First-principles data

## 1T-palladium diselenide, [0001] axis strained uniaxially by +2.4%
WC results
density of states within about 0.2 eV of the Fermi level: 0.407 states/eV per atom
mean Fermi velocity: 4.839 10⁵ m/s

## Ti4ZnSiC2 [P-6m2]
MS-PBEl results
density of states within about 0.2 eV of the Fermi level: 0.447 states/eV per atom

## AuF2 [Cmce]
rVV10 results
remark: doubtful: a missing or small moment may come from starting with too little spin, or none
density of states within about 0.2 eV of the Fermi level: 0.532 states/eV per atom

## SrRuSn3 [I4mm]
DFT (PBEsol) results
density of states within about 0.2 eV of the Fermi level: 0.707 states/eV per atom